Calculated properties

Compound, Symmetry, System, Method, Remark, Result
clean α-Al2O3(0001) surface, -, "intact adsorbed SiMe2(NMe2)2, θ = 0.73 nm⁻²", r²SCAN on r²SCAN+rVV10 geometries, "at best metastable, as a reacted form is lower", vacuum-level shift upon adsorption (vs. the adsorbate-free surface) -1.09 eV
oxygen vacancy (V_O) in amorphous indium gallium zinc oxide with In:Ga:Zn = 3:2:1, -, "O environment 1In + 2Ga, 3-site mean", hybrid DFT (HSE06), "a learned potential made the glass; probably too shallow; leaves out levels buried in the valence band; some of its traps are shallow in r2SCAN, and may ionise in a larger cell", "filled Kohn-Sham defect level relative to the conduction band minimum, charge 0 -1.27 eV"
single Mo adatom on Ta(110) with 0.25 ML Cu substituted into the top layer, -, -, DFT (PBEsol), the same calculation in r2SCAN+rVV10 missed its lab check on metal adatoms; the added element's arrangement is assumed, "E_ad, free-atom reference (negative for exothermic adsorption) -5.712 eV"
the gas-phase ion-pair formation e⁻ + BH(PH3) → B(PH3)⁺ + H⁻ + e⁻, -, -, CCSD(T)//ωB97X-D3(BJ), not checked against measurements, minimum energy thermochemically required for the reaction at 0 K 9.77 eV
bare TiN(100) surface, -, "bis(cyclopentadienyl)ruthenium adsorbed on a full inhibitor layer of bis(dimethylamino)dimethylsilane (bound by SiMe2(NMe2)2 → SiC4H12N* + C2H6N*; 1.1 per nm²), 1.78 nm² surface unit cell", r²SCAN+rVV10, not checked against measurements; its electronic state is in doubt, "molecular E_ads, negative for exothermic adsorption -0.64 eV"
low-density amorphous InGaZnO4 (4.75 g/cm³), -, "O atom (neighbours Zn at 1.84 Å (which has 3 O), Zn at 1.85 Å (4 O), Zn at 1.96 Å (4 O)), pristine structure from quench run 6", LAK ΔSCF on r²SCAN geometries, not checked against measurements; a learned potential made the glass, "E_B(O 1s) − ⟨E_B(O 1s, defect-free film)⟩ -0.32 eV"
an adlayer of NO on Co/Si-terminated CoSi(100), -, 1.17 nm² cell, RPBE//rev-vdW-DF2, not checked against measurements, average adsorption energy per adsorbate at a coverage of 0.9 nm⁻² (negative if bound) -2.09 eV; average adsorption energy per adsorbate at a coverage of 3.4 nm⁻² (negative if bound) -2.06 eV; average adsorption energy per adsorbate at a coverage of 5.1 nm⁻² (negative if bound) -2.00 eV; average adsorption energy per adsorbate at a coverage of 6.8 nm⁻² (negative if bound) -1.62 eV; average adsorption energy per adsorbate at a coverage of 8.5 nm⁻² (negative if bound) -1.33 eV; average adsorption energy per adsorbate at a coverage of 13.7 nm⁻² (negative if bound) -0.69 eV
"fluorinated β-Ga2O3(010), with 11.6 F per nm²", -, "reaction Ga* + F* + Ga(NMe2)3(g) → Ga(NMe2)* + GaF(NMe2)2(g) at a top Ga atom (originally bonded to 3 F and 2 O), 1.37 nm² cell", ωB97M-V//r²SCAN+rVV10, "not checked against measurements; the surface is metastable, as it has a lower form", reaction energy ΔE for taking up the ligand -1.24 eV
wurtzite Al0.75Sc0.25N with Zn on 2.08% of the cation sites and O on 2.08% of the anion sites, -, "σ = 0, monodomain, single SQS configuration, Al35Sc12ZnN47O", DFT (r2SCAN), the same calculation in r2SCAN+rVV10 missed its lab check, "piezoelectric coefficient d33 13.9 pm/V; piezoelectric coefficient d31 -5.2 pm/V; piezoelectric coefficient d15 -2.7 pm/V; d33,f with in-plane substrate clamping, along c 8.63 pm/V"
the gas-phase reaction Si(NMe2)2(OiPr)2 → Si(NMe2)2(OiPr) + OiPr, -, -, ωB97M-V//PBE0-D3(BJ), not checked against measurements, reaction enthalpy for bond cleavage at 298 K 527.7 kJ/mol; Gibbs free energy change of the reaction at 298 K and 1 bar 465 kJ/mol; Gibbs free energy change of the reaction at 500 K and 1 bar 420 kJ/mol; Gibbs free energy change of the reaction at 700 K and 1 bar 375 kJ/mol
OH-terminated amorphous HfO2 (6.7 OH nm⁻²), -, "reaction Hf(NMe2)4 → HfC8H24N4(H)* (in which the surface's O-H bond parts, with what it took from the surface in brackets; Hf(NMe2)4 = tetrakis(dimethylamido)hafnium) at a full inhibitor layer of 1,3-dimethylimidazol-2-ylidene (bound by IMe + H* → C5H9N2*; 0.8 per nm²), supercell area 1.19 nm², p_gas = 10 Pa", transition-state theory on HSE06-D3(BJ)//r²SCAN+rVV10, "not checked against measurements; crowded by its periodic images; one patch of a glass that a learned potential made; other bonds change too; the product can fall back, so it assumes a further step that takes 1 s; with estimated vibrations", "log10(net TOF / s⁻¹) at 150 °C, without competing reactions 3.9; log10(net TOF / s⁻¹) at 250 °C, without competing reactions 1.4; log10(net TOF / s⁻¹) at 350 °C, without competing reactions -2.1"
Si, -, "(Va_Si + Sn_Si) complex, total magnetization (μB): 1 for q = +1, 2 for q = 0", hybrid DFT (HSE06), "it has rearranged away from the named sites; the spin is unsure; such barriers missed their lab check, and real ones can be far lower", Marcus barrier height for hole trapping at the defect with charge 0 0.21 eV
HfZrO4, Pc, "interstitial As, an ordered alloy, in the lowest form on its migration path", hybrid DFT (HSE06), a rival form or path lies close; not checked against measurements, "relaxation volume of the defect with charge -1, electron chemical potential at the VBM 22.8 Å³; relaxation volume for q = -1, E_F at the CBM 21.0 Å³"
gas-phase reaction GeH3Cl → GeH2 + HCl, -, -, transition-state theory on r²SCAN-D4//PBE0-D3(BJ), not checked against measurements; the saddle lies below the separated products, log10[k∞(200 °C)/s⁻¹] -9.1; log10[k∞(300 °C)/s⁻¹] -5.0; log10[k∞(400 °C)/s⁻¹] -2.1
gaseous BH2, -, name: boron dihydride, ωB97X-D3(BJ), -, ZPE 0.394 eV
isolated neutral P–K atom pair, -, "spin-polarized (unrestricted), lowest state found", scalar-relativistic r²SCAN, -, 2M_S at R = 1.6 Å 0.00; 2M_S at R = 1.8 Å 0.00; 2M_S at R = 2 Å 0.00; 2M_S at R = 2.2 Å 2; 2M_S at R = 2.4 Å 2; 2M_S at R = 2.6 Å 2
gas-phase reaction SnH3(SMe) → SnH3 + SMe, -, -, a collision-limit estimate on ωB97M-V//PBE0-D3(BJ), not checked against measurements, log10 of an upper bound on the high-pressure rate constant in s⁻¹ at 200 °C -13.4; log10 of an upper bound on the high-pressure rate constant in s⁻¹ at 300 °C -8.0; log10 of an upper bound on the high-pressure rate constant in s⁻¹ at 400 °C -4.2
"Y,Ti-codoped polar orthorhombic (Pca2_1) Hf0.5Zr0.5O2 with Y on 6.25% and Ti on 3.12% of the cation sites and compensating vacancies on 1.56% of the O sites", -, "unstressed, one Zr15Hf14Y2TiO63 SQS, +P to −P along the lowest unconstrained path located, 32 f.u. switched", r²SCAN+rVV10, -, transition-state cell volume normalised by the number of cation sites 33.78 Å³; computed band gap (at the transition state) 3.3 eV
Al9Co2, "P2_1/c, monoclinic", "r2SCAN-relaxed structure, a < b < c", hybrid DFT (HSE06), -, average Fermi velocity 6.46 ×10⁵ m/s
3-layer stack of GaSe in AbbA BccB AbbA stacking, -, "stacking order: bottom → top, anions: uppercase", r²SCAN+rVV10, not checked against measurements, binding energy per interface between layers 14.96 meV Å⁻²; electrostatic potential difference (vacuum above minus vacuum below) 0.0 mV; 2D electric polarization along the upward surface normal 0.000 pC/m
self-trapped holes (a peroxide at charge +2) in amorphous In-Ga-Zn oxide (In:Ga:Zn = 2:1:3), -, "on atoms within a few Å of an O site at the top of the valence band, originally bonded to Zn at 2.00 Å, Zn at 2.00 Å, Zn at 2.05 Å, In at 2.14 Å", hybrid DFT (HSE06), "a learned potential made the glass; not checked against measurements, and a related check on crystals missed; one site in one model", charge-state transition level (0/2+) under the CBM 1.41 eV; charge-state transition level (0/2+) referenced to the VBM 0.83 eV
bare copper(111), -, "bis(ethylcyclopentadienyl)ruthenium adsorbed on a full inhibitor layer of 1-hexyne (bound by BuCCH → C6H9* + ½ H2; 6.1 per nm²), supercell area 1.48 nm², p_gas = 10 Pa", transition-state theory on optB88-vdW//r²SCAN+rVV10, not checked against measurements; with estimated vibrations, "log10 θ_eq of the intact molecule at 250 °C, neglecting reactions -9.7"
surface step MoF6* + Al* → MoF5* + AlF* on the (321) face of molybdenum, -, -, harmonic transition-state theory on r²SCAN+rVV10//rev-vdW-DF2, "the same calculation in rev-vdW-DF2 missed its lab check on barriers; only an estimate, as no saddle converged; a reactant or product has no intact minimum", base-10 logarithm of the per-site reverse rate constant in s⁻¹ at 300 °C and unit coverages -11.2
gaseous SiCpCl3, -, name: trichloro(cyclopentadienyl)silane, ωB97X-D3(BJ), -, net atomic charge of silicon in the Hirshfeld scheme 0.36 e; q_Hirshfeld(Cp) -0.04 e; Hirshfeld q_min(Cl) -0.11 e; highest net charge on an individual chlorine atom from Hirshfeld population analysis -0.10 e